Simulation summary

## amorphous 1:3:6 indium-gallium-zinc oxide, H atom (neighbours Zn at 1.68 Å (which has 3 O), Ga at 1.90 Å (4 O), Zn at 2.22 Å (4 O); nearest O at 2.42 and 2.46 Å) at an O vacancy with one H 4.0 Å away (charge -1; as H on metal; the missing O was bonded to 2 Ga and 2 Zn; the metals nearest to the vacant site are Ga at 1.3 Å, Zn at 1.8 Å, Zn at 2.0 Å, Zn at 3.1 Å and Ga at 3.6 Å)
r2SCAN results
remark: such values missed their lab check, which had only other elements; a learned potential made the glass; metals trap two of the electrons, and in HSE06 such forms are almost never as stable as charge +1; includes a lasting rearrangement of the glass
quadrupole coupling C_Q of ²H: 0.041 MHz
field-gradient asymmetry η: 0.31

## amorphous 2:3:1 indium-gallium-zinc oxide, H atom (of a hydroxyl; nearest O at 0.983 and 1.67 Å; its O has Ga at 1.90 Å (which has 5 O), In at 2.09 Å (6 O)) at interstitial H (charge +1; as a hydroxyl; nearest metals Ga at 2.5 Å, Ga at 2.6 Å, Ga at 2.6 Å, Zn at 2.7 Å and In at 2.8 Å)
r2SCAN results
remark: such values missed their lab check, which had only other elements; a learned potential made the glass
quadrupole coupling C_Q of ²H: 0.224 MHz
field-gradient asymmetry η: 0.08

## a-InGaO (In:Ga = 1:1), H atom (neighbours Ga at 1.71 Å (which has 4 O), Ga at 2.00 Å (4 O); nearest O at 2.36 and 2.58 Å) at interstitial H (charge -1; as H on metal; nearest metals Ga at 1.7 Å, Ga at 2.0 Å, In at 3.1 Å, In at 3.1 Å and In at 3.3 Å)
LAK on r2SCAN geometries results
remark: such values missed their lab check, which had only other elements; a learned potential made the glass; usually not the lowest form at this charge
quadrupole coupling C_Q of ²H: 0.041 MHz
field-gradient asymmetry η: 0.56

## amorphous 1:4:1 indium-gallium-zinc oxide, H atom (of a hydroxyl; nearest O at 0.974 and 1.91 Å; its O has Ga at 1.88 Å (which has 4 O), In at 2.10 Å (6 O)) at interstitial H (charge -1; as a hydroxyl; nearest metals Ga at 2.5 Å, Ga at 2.6 Å, In at 2.8 Å, Ga at 2.8 Å and Ga at 3.6 Å)
LAK on r2SCAN geometries results
remark: such values missed their lab check, which had only other elements; a learned potential made the glass; metals trap two of the electrons, and in HSE06 such forms are almost never as stable as charge +1
quadrupole coupling C_Q of ²H: 0.261 MHz
field-gradient asymmetry η: 0.09